{"formula": "BaGeV2O8", "sg": "C2/m", "xc": "DFT-r2SCAN", "average Bader volume per Ba atom [Å^3]": 25.3, "average Bader volume per Ge atom [Å^3]": 5.9, "average Bader volume per V atom [Å^3]": 7.6, "average Bader volume per O atom [Å^3]": 15.9}
{"formula": "Ba₂Ag₇Zn₂", "sg": "C2/m", "xc": "DFT-r2SCAN", "average Bader volume per Ba atom [Å^3]": 28.9, "average Bader volume per Ag atom [Å^3]": 24.1, "average Bader volume per Zn atom [Å^3]": 18.7}